Relaxed structures from a DFT study of the etch step (*C)2(*CH)CH + O(g) → (*C)2(*CH)C• + OH(g) (O• taking H) on diamond(100)-(2×1), with one H on each dimer atom

They can include metastable forms and reference structures, such as a clean host or a free molecule. Learned potentials proposed many of the starting structures, and made any amorphous part.

A slab (C128H32O, net moment 2 μB), relaxed in r2SCAN+rVV10 with the first 64 atoms held:
161
Lattice="10.0616 0 0 0 10.0616 0 0 0 22.5" pbc="T T F"
H 0 0.053 6
H 2.515 0.054 6
H 5.031 0.055 6
H 7.546 0.054 6
H 0 2.539 6.028
H 2.516 2.54 6.028
H 5.031 2.541 6.029
H 7.546 2.54 6.028
H 0 5.085 6
H 2.516 5.085 6
H 5.031 5.085 6.001
H 7.546 5.085 6
H 0 7.57 6.028
H 2.517 7.57 6.029
H 5.031 7.57 6.028
H 7.544 7.57 6.029
C 0 0.473 7.012
C 2.515 0.473 7.012
C 5.031 0.474 7.012
C 7.546 0.473 7.012
C 0 2.096 7.029
C 2.515 2.097 7.029
C 5.031 2.097 7.03
C 7.546 2.097 7.029
C 0 5.504 7.012
C 2.515 5.504 7.012
C 5.031 5.504 7.012
C 7.546 5.504 7.012
C 0 7.127 7.03
C 2.516 7.127 7.03
C 5.031 7.127 7.029
C 7.546 7.127 7.03
C 1.258 0.11 7.818
C 3.773 0.11 7.818
C 6.288 0.11 7.818
C 8.804 0.11 7.818
C 1.258 2.446 7.843
C 3.773 2.446 7.844
C 6.289 2.446 7.844
C 8.804 2.446 7.843
C 1.258 5.141 7.818
C 3.773 5.141 7.819
C 6.288 5.141 7.819
C 8.804 5.141 7.818
C 1.258 7.477 7.843
C 3.774 7.477 7.843
C 6.288 7.477 7.843
C 8.804 7.477 7.843
C 1.258 3.808 8.638
C 3.773 3.808 8.638
C 6.289 3.808 8.638
C 8.804 3.808 8.638
C 1.258 8.839 8.638
C 3.773 8.839 8.638
C 6.288 8.839 8.638
C 8.804 8.839 8.638
C 1.258 1.258 8.823
C 3.773 1.258 8.823
C 6.288 1.258 8.823
C 8.804 1.258 8.823
C 1.258 6.289 8.823
C 3.773 6.289 8.824
C 6.288 6.289 8.824
C 8.804 6.289 8.823
C 0 3.809 9.563
C 2.515 3.809 9.564
C 5.03 3.809 9.563
C 7.546 3.81 9.563
C 0 8.84 9.563
C 2.516 8.84 9.564
C 5.031 8.84 9.563
C 7.546 8.84 9.563
C 0 1.261 9.675
C 2.515 1.261 9.675
C 5.031 1.261 9.675
C 7.546 1.261 9.675
C 0 6.291 9.675
C 2.515 6.292 9.675
C 5.031 6.291 9.675
C 7.546 6.291 9.674
C 0.003 2.555 10.456
C 2.515 2.556 10.457
C 5.028 2.555 10.456
C 7.546 2.557 10.456
C 0.003 7.587 10.456
C 2.515 7.587 10.457
C 5.028 7.587 10.456
C 7.546 7.586 10.456
C 0.001 0.009 10.569
C 2.515 0.008 10.57
C 5.03 0.008 10.569
C 7.546 0.008 10.569
C 0.001 5.039 10.569
C 2.515 5.039 10.569
C 5.03 5.039 10.569
C 7.546 5.039 10.57
C 1.258 2.558 11.309
C 3.772 2.558 11.309
C 6.286 2.565 11.304
C 8.807 2.565 11.304
C 1.259 7.589 11.309
C 3.772 7.589 11.309
C 6.286 7.583 11.304
C 8.807 7.583 11.304
C 1.258 0.009 11.496
C 3.773 0.009 11.496
C 6.288 0.009 11.494
C 8.805 0.009 11.494
C 1.258 5.04 11.495
C 3.773 5.04 11.495
C 6.287 5.04 11.495
C 8.806 5.04 11.495
C 1.258 1.372 12.291
C 3.773 1.372 12.291
C 6.287 1.363 12.295
C 8.806 1.363 12.295
C 1.258 3.707 12.314
C 3.772 3.707 12.314
C 6.285 3.71 12.313
C 8.808 3.71 12.313
C 1.258 6.402 12.29
C 3.772 6.402 12.29
C 6.285 6.399 12.289
C 8.808 6.399 12.289
C 1.258 8.737 12.315
C 3.773 8.737 12.315
C 6.287 8.746 12.319
C 8.805 8.746 12.319
C 7.546 1.755 13.021
C 7.546 8.343 13.038
C 0.002 1.723 13.11
C 2.515 1.722 13.105
C 5.029 1.723 13.11
C 0.001 3.345 13.122
C 2.515 3.344 13.121
C 5.029 3.345 13.122
C 7.546 3.341 13.117
C 0.001 6.752 13.104
C 2.515 6.752 13.104
C 5.029 6.752 13.104
C 7.546 6.756 13.101
C 0.002 8.373 13.127
C 2.515 8.375 13.122
C 5.029 8.373 13.127
H 2.515 1.282 14.107
H 5.032 1.284 14.111
H 10.061 1.284 14.11
H 7.546 3.74 14.137
H 0.001 3.764 14.132
H 2.515 3.763 14.132
H 5.03 3.764 14.132
H 0 6.311 14.106
H 2.515 6.312 14.106
H 5.03 6.311 14.106
H 7.546 6.334 14.111
H -0.001 8.791 14.136
H 2.515 8.793 14.132
H 5.032 8.791 14.136
H 7.567 9.352 14.846
H 7.562 0.798 14.889
O 7.572 0.027 15.484
